First-principles data

When Ir2RhP3I5Cl [Cm] is calculated with r2SCAN+rVV10 (remark: doubtful: the gap is so narrow that the bands may be inverted), the electron band mass is 0.44 m_e.

We ran OFR2 on BaSrLuBiO<sub>6</sub> [F-43m] and found that its electron band mass is 0.29 m_e.

We ran r2SCAN+rVV10 on Sr<sub>2</sub>NiI<sub>6</sub> [C2/m] and found that its electron band mass is 1.69 m_e.

When Sr2Ca2Sb2S [I4/mmm] is calculated with LDA (VWN), the electron band mass is 0.25 m_e.

When In2GaAlSb4 [Amm2] is calculated with HISS, the electron band mass is 0.07 m_e.

We ran DFT-PBEsol on Sr<sub>3</sub>Sc<sub>2</sub>O<sub>5</sub>Se [P4/mmm] and found that its electron band mass is 0.51 m_e.

When Y2AlGaW2O12 [P-3] is calculated with DFT-r2SCAN, the electron band mass is 1.13 m_e.

We ran HSEsol on Ag<sub>2</sub>CuAsSe<sub>4</sub> [I-4] and found that its electron band mass is 0.07 m_e.